We ran PBEsol on HSE06 geometries on a nearest-neighbor V_N–Mg_Ga pair in gallium(III) nitride (GaN) (charge +1, spin 1/2, about Cs symmetry, nucleus: Ga with 4 N at 1.93 to 1.98 Å, 3.06 Å from the atom with the most spin, mean of 2 alike, the higher in isotropic coupling's size of 2 such) (remark: this charge is never the stable one) and found that its ⁶⁹Ga quadrupole coupling constant is 11.8 MHz and its spin density integrated over the atom's Voronoi cell is 0.005 electrons.
When the reaction MoCl5 → MoCl4* + Cl* at a full inhibitor layer of butanethiol (bound by BuSH → C4H9S* + ½ H2; 6.1 per nm²), less one molecule per cell, on bare Cu(111) (1.48 nm² cell, gas at 10 Pa) is calculated with transition-state theory on r2SCAN+rVV10 (remark: not checked against measurements; each molecule is taken to wait as the bound ion; from a constrained structure, not a true saddle; includes a rearrangement of the surface; the adsorbed precursor is ionized, so this holds only at about one per cell; the inhibitors move aside, over an unknown barrier; the product can fall back, so it assumes a further step that takes 1 s; the top may be a constrained point on the way into the layer; with estimated vibrations), the log10 of net reaction events per site per second at 250 °C, disregarding competing reactions is 2.7, the log10 of net reaction events per site per second at 400 °C, disregarding competing reactions is 1.3 and the log10 of net reaction events per site per second at 550 °C, disregarding competing reactions is -1.3.
When a vacuum-separated ZrO₂ (110) slab containing 3 cation planes and constructed from the tetragonal structure (space group P42/nmc) (indexed on a 3.6 × 3.6 × 5.2 Å cell, bare) is calculated with one-shot HSE06 on r2SCAN+rVV10 orbitals and geometries (remark: not checked against measurements; the film left that phase as it relaxed, and what it became depends on the search), the slab energy in excess of the bulk crystal divided by the total area of both surfaces is 1.195 J m-2 and the total energy relative to the bulk m-phase (P21/c) is 754.5 meV per cation.
We ran DFT (r2SCAN) on an In atom (bonded to 5 O; 3.55 Å from the defect) at an O vacancy holding one H (charge -1; as H on metal; the missing O was bonded to 3 In and 1 Zn; nearest metals Ga at 1.6 Å, In at 1.7 Å, In at 2.4 Å, Zn at 3.0 Å and In at 3.6 Å) in amorphous In-Ga-Zn oxide (In:Ga:Zn = 2:1:1) (remark: such values missed their lab check, which had only other elements; a learned potential made the glass; metals trap two of the electrons, and in HSE06 such forms are almost never as stable as charge +1) and found that its C_Q(¹¹⁵In) is -134 MHz and its quadrupolar asymmetry parameter ηQ is 0.74.
When interstitial N in zinc-blende GaAs (F-43m) (charge -1, no free-carrier scattering) is calculated with r2SCAN + T-matrix and Boltzmann transport (remark: this method missed its lab check on dopants that give free carriers; the defect's scattering is probably a little low; rough, as an atom is too loosely held to be harmonic), the threshold defect concentration (10% decrease in lattice thermal conductivity κ_lat, 300 K) is 3e+18 cm⁻³ and the threshold defect concentration (50% decrease in lattice thermal conductivity κ_lat, 300 K) is 6.4e+19 cm⁻³.
When AlMe2Cl adsorbed on 4H-SiC(000-1), with one H on each top C atom (coverage 1.02 per nm², intact) is calculated with RPA@PBEsol//r2SCAN+rVV10 (remark: not checked against measurements; counts from the monomer, though the vapour can be largely dimers), the adsorption energy (negative if bound) is -0.30 eV.
We ran r2SCAN molecular dynamics on one impact of a neutral 25 eV Ar atom on single-layer MoS₂ (incident along the normal, on a line that passes 1.44 Å from S at the top and 1.89 Å from S at the top, slab at 0 K, depths below the host's highest atom, negative above it) (remark: one trajectory, not a mean) and found that its ΔE_pot at 77.1 fs is 19.42 eV, its ΔE_pot at 155 fs is 15.45 eV, its ΔE_pot at 187.5 fs is 11.96 eV, its ΔE_pot at 199.2 fs is 9.42 eV, its ΔE_pot at 221.5 fs is 9.64 eV and its ΔE_pot at 261.7 fs is 9.40 eV.
When the gas-phase ion-pair formation e⁻ + HfCl(NH3) → HfCl⁻ + NH3⁺ + e⁻ is calculated with CCSD(T)//ωB97X-D3(BJ) (remark: not checked against measurements), the minimum energy thermochemically required for the reaction at 0 K is 10.81 eV.
When lutetium-doped wurtzite Al₀.₇₅Sc₀.₂₅N (4.17% of cation sites) (stress-free, one quasi-random Al34Sc12Lu2N48 cell) is calculated with r2SCAN+rVV10 (remark: not checked against measurements), the unit-cell dimension a is 3.245 Å and the c-axis length is 5.017 Å.
When a Hf atom (bonded to 6 O at 1.97 to 2.44 Å; 1.3 Å into the orthorhombic Hf0.5Zr0.5O2 from the interface) in a stack of orthorhombic Hf0.5Zr0.5O2(100) on amorphous Al2O3 is calculated with r2SCAN ΔSCF on HSE06 geometries (remark: atoms' shifts narrowly missed their lab check; one small model of the interface; the alloy is an ordered stand-in; the frozen core made Hf's shifts 21% too large in test molecules), the shift in hafnium 4f binding energy from the average for atoms inside the orthorhombic-phase Hf₀.₅Zr₀.₅O₂ is -0.13 eV.
When a vacancy on O's site in monoclinic HfO2 (P21/c) (fourfold O site, neutral, 1e20 defects/cm³, averaged over directions) is calculated with PBEsol (partly with r2SCAN force constants) + T-matrix and Boltzmann transport (remark: the same calculation in r2SCAN missed its lab check; the host's anharmonic force constants fit less well than usual; a lower structure may have been missed; this charge state may not be the stable one), the phononic thermal conductivity kph at 200 K is 19.9 W/(m·K), the phononic thermal conductivity kph at 400 K is 9.13 W/(m·K) and the phononic thermal conductivity kph at 600 K is 6.14 W/(m·K).
When a Ga atom (neighbours O at 1.79, 1.82, 1.85 and 1.94 Å; nearest metal Ga at 3.01 Å; 2.51 Å from the defect) at interstitial H (charge +1; as a hydroxyl; nearest metals Zn at 2.5 Å, Ga at 2.5 Å, Zn at 2.5 Å, Ga at 2.7 Å and Zn at 3.0 Å) in low-density amorphous InGaZnO₄ (5.53 g/cm³) is calculated with HSE06 ΔSCF on r2SCAN geometries (remark: not checked against measurements; a learned potential made the glass; without the cell's charged background, about 0.2 eV higher per unit of positive charge), the Ga 2p chemical shift in binding energy, referenced to the average of all Ga sites in the defect-free film is 0.46 eV.
We ran ωB97M-V/SMD//B3LYP-D4 with no outer waters on [NbO(C₃H₂O₄)(OH)₂(H₂O)]⁻(aq) (distorted octahedral, singlet, ligand bound by 2 carboxyl O; ligand, in any protonation state: malonate) and found that its IAO partial charge of Nb is 1.81 e, its intrinsic atomic orbital charge on the malonate ligand is -1.35 e, its sum of IAO atomic charges over the coordinated water molecule is 0.11 e, its mean IAO fragment charge per hydroxido ligand is -0.44 e, its IAO charge on the oxo ligand is -0.69 e and its intrinsic atomic orbital (IAO) charge of the most positive hydrogen is 0.430 e.
We ran r2SCAN-D4/SMD//B3LYP-D4 on the aqueous cleavage of the Si-O bond of SiH2(SiH3)-OH (a cluster model of silicon) by HF with H3O⁺ (3 further explicit waters, etchant at 1 mol/L, its parts already together, an alternative to the lowest path found, direct path with no adduct) (remark: this method missed its lab check) and found that its effective activation Gibbs energy at 25 °C (maximum rise above the lowest preceding minimum, reactants included) is 55.1 kJ/mol.
We ran HSE06-D3(BJ) on r2SCAN+rVV10 geometries on one N2 molecule on free-standing graphene with a divacancy whose 4 rim atoms are replaced by O (remark: r2SCAN+rVV10 missed its lab check on the few such cases measured) and found that its energy of physisorption (negative if energetically favourable) is -0.131 eV.
When an adlayer of N(CH3)2 on Hf/N-terminated HfN(100) (1.03 nm² cell) is calculated with r2SCAN+rVV10//rev-vdW-DF2 (remark: not checked against measurements; a forced packing, past saturation; the program warned about an electronic state), the average formation energy per adsorbate at a coverage of 6.8 nm⁻², relative to gas-phase CH₄, NH₃ and H₂ is 1.38 eV and the average formation energy per adsorbate at a coverage of 7.8 nm⁻², relative to gas-phase CH₄, NH₃ and H₂ is 2.16 eV.
When the gas-phase dissociative ionization e⁻ + tBuCOOH → CH3C(CH2)(CH3)C(O)OH + H⁺ + 2 e⁻ (parent molecule: pivalic acid) is calculated with PBE0-D3(BJ)//ωB97X-D3(BJ), the minimum energy thermochemically required for the reaction at 0 K is 17.82 eV.
When a Cl atom (in Cl3Si; bonded to Si, and to Ru of the surface; one of 2 alike) of reacted SiCl4 (split into Cl3Si (on Ru) and Cl (on Ru)) on bare Ru(0001) (coverage 0.99 per nm²) is calculated with r2SCAN on r2SCAN+rVV10 geometries (remark: other products may be lower), the Bader atomic charge q(Cl) in the electronic ground state is -0.67 e, the net Bader charge of the core-ionized chlorine atom, core-hole charge included is -0.08 e, the number of electrons gained by the adsorbate on core-hole formation from Bader analysis, which overestimates the charge transfer is 0.65 and the initial-state ΔBE(Cl 2p3/2) range across like atoms (max − min) is 0.05 eV.
When a nearest-neighbor Cᵢ–C_Si pair in silicon (Si) (charge -1, spin 1/2, about C2v symmetry, nucleus: Si with 4 Si at 2.35 to 2.36 Å, 9.24 Å from the atom with the most spin, mean of 4 alike) is calculated with hybrid DFT (HSE06) (remark: rough, as it's sensitive to the k-mesh; the isotropic part lacks core polarization), the ²⁹Si principal hyperfine coupling constant (smallest in magnitude) is -4.22 MHz, the ²⁹Si principal hyperfine coupling constant (intermediate in magnitude) is -4.35 MHz and the largest-magnitude principal value of the ²⁹Si hyperfine tensor is -4.70 MHz.
When an O atom (in CH3O3S; bonded to S, and to Si of the surface) of the adsorbed product of the step OH* + MeSO3H → O3SMe* + H2O on amorphous SiO₂ bearing 4.1 OH groups per square nanometer (coverage 0.69 per nm²) is calculated with r2SCAN on r2SCAN+rVV10 geometries (remark: one small patch, and a learned potential made the glass; the surface is metastable, as it has a lower form; the product may have lower forms), the Bader atomic charge q(O) in the electronic ground state is -1.46 e, the net Bader charge of the core-ionized oxygen atom, core-hole charge included is -0.83 e and the number of electrons gained by the adsorbate on core-hole formation from Bader analysis, which overestimates the charge transfer is 0.14.
We ran DD-PBE0 on HSE06 geometries on Cu on Hf's site in HfZrO4 (Pc) (polar orthorhombic phase, Hf and Zr in alternate (001) planes, charge -2, spin 1/2, about C1 symmetry, nucleus: Cu with 5 O at 1.99 to 2.21 Å, part of the defect and with the most spin) and found that its spin density integrated over the atom's Voronoi cell is 0.753 electrons.
When the gas-phase dissociation SnCpMe3 → SnMe3 + Cp is calculated with B2GP-PLYP-D3(BJ)//ωB97X-D3(BJ) (remark: not checked against measurements), the 0 K bond dissociation energy is 2.56 eV.
We ran RPBE ΔSCF on r2SCAN+rVV10 geometries on a surface Co atom (bonded to 9 Co, and to Cl of the adsorbate; level with the adsorbate-free surface's top heavy atom; one of 3 alike) beside the adsorbed product of the step HfCl4 → HfCl3* + Cl* on bare Co(0001) (coverage 1.19 per nm²) (remark: its lab check passed, but had no case like this; the product may have lower forms; about the mean of a spin-split line) and found that its cobalt 2p3/2 core-electron binding energy shift (ΔCEBE) from the same level in the substrate is -0.20 eV.
We ran PBEsol ΔSCF on r2SCAN+rVV10 geometries on a C atom (bonded to 3 H and Pt; 4.3 Å above the adsorbate-free surface's top heavy atom; one of 2 alike) of intact adsorbed Pt(MeCp)Me3 on O-covered Ir(111) (0.25 ML, fcc sites, 2×2) (coverage 0.98 per nm²) (remark: not checked against measurements; a charge-transfer final state, so the main line may lie higher) and found that its C 1s binding energy plus the adsorbate-free surface's work function, minus the 1s binding energy of C bonded to 3 H and Pt in gas-phase Pt(MeCp)Me3 is 0.40 eV.